vdW-DF-C09 gives LaY5Ta2O14 (P1) (dopants on nearby sites) (remark: doubtful: it includes the strain energy of another functional's geometry) a pair binding energy (negative = bound) of 0.723 eV.
PET-OMAD-S (machine-learned potential) predicts that YFe4P10Se2 (P1) (far pair) has a pair binding energy (negative = bound) of 0.133 eV.
HSE gives Ca2La2Ag8Si7Ge (Imma) (long dopant–dopant distance) (remark: doubtful: it includes the strain energy of another functional's geometry) a pair binding energy (negative = bound) of -0.003 eV.
SevenNet-l3i5 (machine-learned potential) predicts that Sc13Ag13S2O24 (P-1) (long dopant–dopant distance) has a pair binding energy (negative = bound) of -0.375 eV.
r2SCAN+rVV10 predicts that Co5IrPd6 (Cm) (long dopant–dopant distance) (remark: doubtful: it includes the strain energy of another functional's geometry) has a pair binding energy (negative = bound) of 0.221 eV.
MACE-MPA-0 (machine-learned potential) predicts that Ga9TeSe5S3 (P31m) (middle impurity pair) (remark: doubtful: it includes the strain energy of another functional's geometry) has a pair binding energy (negative = bound) of -0.111 eV.
r2SCAN+D3(BJ) gives In2Ga6AsSe7 (P1) (dopants on nearby sites) (remark: doubtful: the reference from which the result counts may be unsound) a pair binding energy (negative = bound) of -0.610 eV.
HSE predicts that Fr6Ga8Sn (Cm) (far pair) (remark: doubtful: it includes the strain energy of another functional's geometry) has a pair binding energy (negative = bound) of 0.093 eV.
LDA predicts that Zn8BS9 (Cm) (middle pair) (remark: doubtful: it includes the strain energy of another functional's geometry) has a pair binding energy (negative = bound) of -0.292 eV.
CHGNet 0.3.0 (machine-learned potential) predicts that Pt6NbAl8 (P-31m) (long dopant–dopant distance) has a pair binding energy (negative = bound) of -0.023 eV.
r²SCAN predicts that Mg2Cd2Zn4AsTe7 (Cm) (middle impurity pair) has a pair binding energy (negative = bound) of -0.011 eV.
optPBE-vdW gives HfZr9Ga6O2 (P1) (far pair) (remark: doubtful: it includes the strain energy of another functional's geometry) a pair binding energy (negative = bound) of -0.124 eV.
HSE gives TlPb5Sn2S4Se4 (P1) (dopants on nearby sites) (remark: doubtful: it includes the strain energy of another functional's geometry) a pair binding energy (negative = bound) of -0.353 eV.
r²SCAN predicts that Mg7CoGe6O21 (P1) (long dopant–dopant distance) has a pair binding energy (negative = bound) of -0.015 eV.
HISS gives Cu4Zn2Sn2TeS5Se2 (P1) (dopants on nearby sites) (remark: doubtful: it includes the strain energy of another functional's geometry) a pair binding energy (negative = bound) of 0.061 eV.
HSE predicts that Ti4Ag2Al9Fe (Cmmm) (middle pair) (remark: doubtful: it includes the strain energy of another functional's geometry) has a pair binding energy (negative = bound) of 0.174 eV.
PET-OMat-S (machine-learned potential) gives CaHf5Al2N2 (P1) (dopants on nearby sites) a pair binding energy (negative = bound) of -0.085 eV.
r2SCAN+SOC predicts that Zr5TaCoGa2 (Cm) (dopants on nearby sites) (remark: doubtful: it includes the strain energy of another functional's geometry) has a pair binding energy (negative = bound) of 0.371 eV.
PET-OMat-S (machine-learned potential) gives Sn2Si6C2Ge5P (P1) (dopants on nearby sites) a pair binding energy (negative = bound) of 0.151 eV.
PET-MAD-S 1.6 (machine-learned potential) predicts that Sc2Cu2Hf2AsS7 (Pmc21) (long dopant–dopant distance) (remark: doubtful: the cell, or its vacuum, may be too small for this result) has a pair binding energy (negative = bound) of 0.031 eV.
LDA gives Sc7SnO12 (C2) (long dopant–dopant distance) (remark: doubtful: it includes the strain energy of another functional's geometry) a pair binding energy (negative = bound) of -0.954 eV.
r2SCAN+D4 gives Mg2GaHg5Te8 (I-42m) (long dopant–dopant distance) (remark: doubtful: it includes the strain energy of another functional's geometry) a pair binding energy (negative = bound) of 0.554 eV.
r2SCAN+D3(BJ) gives Ta2Mo2SSe6I (Cm) (long dopant–dopant distance) a pair binding energy (negative = bound) of 0.170 eV.
r2SCAN+SOC predicts that Mg4Ag4Zn7Ga (Immm) (middle pair) (remark: doubtful: it includes the strain energy of another functional's geometry) has a pair binding energy (negative = bound) of 0.012 eV.